Calculated properties

| compound | space group | system | functional | remark | ΔH$_f$ [eV/atom] | measured |
|---|---|---|---|---|---|---|
| Y$_3$PtPd$_2$Sn$_3$ | P$\bar{6}$2m, #189 | - | HSE06 hybrid DFT | doubtful: it includes the strain energy of another functional's geometry | -1.16 | - |
| BaSrPtGe | R3m, #160 | - | r2SCAN+SOC | doubtful: it includes the strain energy of another functional's geometry | -0.76 | - |
| CaZrN$_2$ | Imma, #74 | - | MACE-MPA-0 (machine-learned potential) | - | -1.43 | - |
| CsIF | I4/mmm, #139 | - | PBEsol+D3 | - | -2.18 | - |
| Co$_2$Ag | P$\bar{3}$m1, #164 | - | SevenNet-0 (machine-learned potential) | - | 0.20 | - |
| ZnPbF$_6$ | R$\bar{3}$, #148 | - | HSE06 hybrid DFT | - | -2.17 | - |
| InFe$_2$Co$_9$N$_3$ | P$\bar{3}$m1, #164 | - | DFT (PBEsol) | - | -0.10 | - |
| CdZnSe$_2$ | Pmn2$_1$, #31 | - | WC | doubtful: it includes the strain energy of another functional's geometry | -0.61 | - |
| Zr$_4$PtCu | I422, #97 | - | r2SCAN+SOC | doubtful: it includes the strain energy of another functional's geometry | -0.49 | - |
| V$_2$MoMn | Pmma, #51 | - | DFT (PBEsol) | - | -0.18 | - |
| six-layer hexagonal BaRuO$_3$ | - | - | DFT-LDA | doubtful: it includes the strain energy of another functional's geometry | -2.22 | - |
| TaRhCu$_4$ | F$\bar{4}$3m, #216 | - | r2SCAN+SOC | doubtful: it includes the strain energy of another functional's geometry | -0.15 | - |
| ZrICl | C2/m, #12 | - | SCAN+rVV10 | doubtful: it includes the strain energy of another functional's geometry | -1.61 | - |
| BaZrN$_2$ | I$\bar{4}$2d, #122 | - | vdW-DF-C09 | doubtful: it includes the strain energy of another functional's geometry | -1.65 | - |
| Sc$_6$RuTeSe | P$\bar{6}$, #174 | - | DFT (PBEsol) | - | -0.81 | - |
| CsRbNb$_2$N$_4$ | F$\bar{4}$3m, #216 | - | HSE06 hybrid DFT | - | -0.89 | - |
| LaPrLi$_2$In$_{10}$ | I4/mmm, #139 | - | optPBE-vdW | doubtful: it includes the strain energy of another functional's geometry | -0.32 | - |
| WS3 | P6/mmm | - | vdW-DF2 | doubtful: it includes the strain energy of another functional's geometry | -0.20 | - |
| Cr$_3$CoTe$_8$ | C2/m, #12 | - | rVV10 | - | -0.11 | - |
| Ta$_3$Mo$_5$ | I4/mmm, #139 | - | SevenNet-0 (machine-learned potential) | - | -0.24 | - |
| HfTa$_2$Te$_6$ | C2/m, #12 | freestanding sheet, 1 layer | MACE-MPA-0 (machine-learned potential) | doubtful: it includes the strain energy of another functional's geometry | -0.51 | - |
| TaPt2Se5Te | Cm | - | r2SCAN+D3(BJ) | - | -0.49 | - |
| AlSb | P4$_2$/mnm, #136 | - | DFT-LDA | doubtful: it includes the strain energy of another functional's geometry | -0.06 | AlSb (F-43m): formation enthalpy = -50.2 kJ/mol, or -0.26 eV/atom |
| SrPtZn | P63/mmc | - | r2SCAN meta-GGA | - | -0.78 | - |